DFT results

compound	space group	case	theory	remark	energy of substitution [eV]
tetragonal MoOCl₄ (molybdenum oxytetrachloride)	I4, no. 79	substitutional P impurity at the O site (P_O), 1 out of 4	HSE06+D3(BJ)	doubtful: it includes the strain energy of another functional's geometry	4.82
pyrite-type PdN2	Pa-3	As substituting for N, 1 in 32	AM05	doubtful: it includes the strain energy of another functional's geometry	1.62